Simulation summary

DFT (PBEsol) predicts that the (110) surface of Hf2CN (P4/mmm) (6.8 Å film) has a surface energy of 1.8 J/m2.

PET-OMAD-S (machine-learned potential) gives the TiNbGeSi3 (100) surface (C2) (6.3 Å thin film) a surface energy of 2.0 J/m2.

PET-MAD-S 1.6 (machine-learned potential) gives the Ga3PAs2 (10-10) surface (P63mc) (6.8 Å thin film) a surface energy of 0.6 J/m2.

MACE-MPA-0 (machine-learned potential) gives the CoIr2 (0001) surface (P-3m1) (6.4 Å thin film) a surface energy of 1.9 J/m2.

DFT (PBE) gives the CrMnTe2 (110) surface (P4/mmm) (8.6 Å thin film) a surface energy of 0.3 J/m2.

DFT (PBEsol) gives the (11-20) surface of Ca2N (R-3m) (7.1 Å film) a surface energy of 0.8 J/m2.

EAM (force field) predicts that the (110) surface of FePt2Ni (P4/mmm) (5.8 Å film) has a surface energy of 2.6 J/m2.

DFT (PBE) gives the Ti (001) surface (Fm-3m) (12.3 Å thin film) a surface energy of 1.6 J/m2. In the lab, Ti (phase not stated) shows a mean surface energy of 1.69 J/m² (solid-vapor, at the melting point).

PET-OMat-S (machine-learned potential) predicts that the NbTi (100) surface (Cmmm) (9.7 Å thin film) has a surface energy of 1.8 J/m2.

MACE-MPA-0+D3(BJ) (machine-learned potential) gives the (010) surface of MgZn3O4 (Amm2) (11.9 Å film) a surface energy of 2.6 J/m2.

DFT (PBEsol) predicts that the β-Sn3N4 (10-10) surface (P63/m) (7.6 Å thin film) has a surface energy of 1.3 J/m2.

DFT (PBEsol) predicts that the PbSi2Ge3 (010) surface (Imm2) (6.1 Å thin film) has a surface energy of 1.0 J/m2.

DFT (PBE) gives the Ti2Mo3 (100) surface (C2/m) (6.3 Å thin film) (remark: doubtful: it includes the strain energy of another functional's geometry) a surface energy of 2.3 J/m2.

PET-MAD-S 1.6+D3(BJ) (machine-learned potential) gives the GaAlP2 (11-20) surface (P3m1) (7.7 Å thin film) a surface energy of 1.0 J/m2.

DFT (PBEsol) predicts that the Cu3Au-type MnZn3 (111) surface (4.4 Å thin film) (remark: not the ground state; doubtful: it includes the strain energy of another functional's geometry) has a surface energy of 1.3 J/m2.

DFT (PBE) gives the Sc2V (11-20) surface (P-6m2) (11.7 Å thin film) (remark: doubtful: it includes the strain energy of another functional's geometry) a surface energy of 1.5 J/m2.